Calculated properties

With DFT (r2SCAN), we obtain for the Nb(Zr)× defect in NbZrB2 in Amm2, #38 (supercell size: 28 atoms) a density of states within about 0.4 eV of the Fermi level of 0.341 states/eV per atom.
Calculations on the (010) surface of Sr2Cu2HfSe5 in C2/m (8.0 Å film) with rev-vdW-DF2 yield a calculated smallest direct gap of 1.295 eV.